compound  symmetry  method  remark  result
CaLaAsTe  R3m, #160  r²SCAN  -  hole mass (harmonic mean over directions) 0.559 m_e; shear modulus (Hill average) 32.01 GPa; Young's modulus (Hill average) 79.39 GPa; elastic constant C11 94.88 GPa; elastic constant C12 27.85 GPa
ordered Cs₀.₅Na₀.₅H₂N  Pm, #6  rMS-RPBEl  doubtful  hole mass (harmonic mean over directions) 1.365 m_e
Sr2Au2MgO2Se2  I4/mmm  r²SCAN  -  hole mass (harmonic mean over directions) 0.361 m_e
KLi₂P  R3m, #160  GGA-PBEsol  doubtful  hole mass (harmonic mean over directions) 0.588 m_e
Al2TeS  C2/m  LDA  -  hole mass (harmonic mean over directions) 0.595 m_e; highest zone-centre vibration of the computed cell 461.1 cm⁻¹
ordered Rb₁.₅K₀.₅Se  P4̄m2, #115  WC  -  hole mass (harmonic mean over directions) 2.381 m_e
Rb₂SeBr₄I₂  C2/m, #12  LDA  doubtful  hole mass (harmonic mean over directions) 1.063 m_e
Ge2ZnS2Te  P3m1  r²SCAN  doubtful: it relaxed to a cell whose proportions differ from the given one's by over 8%  hole mass (harmonic mean over directions) 0.582 m_e; shear modulus (Hill average) 9.82 GPa; Young's modulus (Hill average) 25.39 GPa; elastic constant C11 83.10 GPa; elastic constant C12 37.68 GPa
MgZnCdSeTe2  C2  LDA  -  hole mass (harmonic mean over directions) 0.232 m_e
CdSnZn2Te4  I-4  r²SCAN+D3(BJ)-ATM  -  hole mass (harmonic mean over directions) 0.484 m_e
CsLiZnTe₂  P3m1, #156  mBJ+SOC  -  hole mass (harmonic mean over directions) 0.582 m_e
Zn₃Be₃Se₅Te  P3m1, #156  r²SCAN+SOC  -  hole mass (harmonic mean over directions) 0.360 m_e
Li2ThPbSe4  P2/m  GGA-PBEsol  -  hole mass (harmonic mean over directions) 0.553 m_e; shear modulus (Hill average) 19.86 GPa; Young's modulus (Hill average) 51.01 GPa; Poisson's ratio (Hill average) 0.284; longitudinal speed of sound in a polycrystal 3.178 km/s
Sc₂HfO₅  Cmcm, #63  r²SCAN  -  hole mass (harmonic mean over directions) 1.617 m_e
ordered InAl₀.₅Ga₀.₅Se₃  P1, #1  r²SCAN  -  hole mass (harmonic mean over directions) 0.456 m_e; highest zone-centre vibration of the computed cell 392.1 cm⁻¹; energy of mixing from InGaSe3 and InAlSe3 in the Cc structure 0.429 meV/atom
LaSeO₃F  P1̄, #2  r²SCAN  -  hole mass (harmonic mean over directions) 2.217 m_e
ordered In₀.₅Al₀.₅BN₂  Pm, #6  vdW-DF-cx  -  hole mass (harmonic mean over directions) 0.680 m_e
GaAl4As5  I-4  AM05  -  hole mass (harmonic mean over directions) 0.208 m_e
NaBaLaBr₆  P3, #143  GGA-PBEsol  doubtful  hole mass (harmonic mean over directions) 0.810 m_e
AuAs₃O₈  C2/m, #12  HSE12s  doubtful  hole mass (harmonic mean over directions) 5.956 m_e
Li₂LaScTe₄  P2/m, #10  mTASK  -  hole mass (harmonic mean over directions) 0.567 m_e
Rb₃K₃OTe₂  Fmm2, #42  WC  -  hole mass (harmonic mean over directions) 0.648 m_e
BeCdSnSiP₄  I4̄, #82  r²SCAN  -  hole mass (harmonic mean over directions) 0.262 m_e; highest zone-centre vibration of the computed cell 506.4 cm⁻¹; energy of mixing from BeCdSn2P4 and BeCdSi2P4 in the I-4 structure 30.57 meV/atom
PoAlGaTe₄  I4̄, #82  r²SCAN+D4  -  hole mass (harmonic mean over directions) 0.995 m_e